Calculated properties

YRhGe in Pnma, r2SCAN-relaxed structure, b < a < c | LAK + Boltzmann transport with a constant mean free path (remark: not checked against measurements) | three-axis average of the transverse orbital MR at a field-mean free path product of 100 T nm 0.63 % | three-axis average of the transverse orbital MR at a field-mean free path product of 1000 T nm 22 % | orbital magnetoresistance with field parallel to current (average of three axes, B times mean free path = 100 T nm) 0.30 % | orbital magnetoresistance with field parallel to current (average of three axes, B times mean free path = 1000 T nm) 10 %
Si dangling bond bonded to two C atoms and one N atom near the interface between nitrided SiO₂ and 4H-SiC(11-20), 0.6 Å into the 4H-SiC from interface 1, total charge +1, reaction: Si-H + H in a bond of the channel → bare Si + H2 | HISS (remark: one path at one site in one model; the bonds that change differ from those named; the same calculation in HSE06 missed its lab check) | energy of the initial state relative to the neutral dangling bond alone, H2 in the gas and a hole at the valence edge of 4H-SiC -1.69 eV | energy of the transition state relative to the neutral dangling bond alone, H2 in the gas and a hole at the valence edge of 4H-SiC -0.76 eV | energy of the final state relative to the neutral dangling bond alone, H2 in the gas and a hole at the valence edge of 4H-SiC -1.84 eV